amorphous Si3N4 with 4.3 NH2 and 4.3 NH per nm², inhibitor layer of hexafluoroacetylacetone (enol) (bound by Hhfac + NH2* → C5HO2F6* + NH3), 1.16 nm² cell, 0.9 molecules per nm² | r²SCAN+rVV10 (remark: one patch of a glass that a learned potential made; the slab has a lower form) | mean d_O-Si at the adsorbate-surface interface 1.69 Å | mean qB of the largest adsorbed fragment of each molecule -0.94 e | shift in the slab cell's dipole moment on inhibitor coverage, relative to the uninhibited surface (positive end towards vacuum counted as positive) -0.36 e Å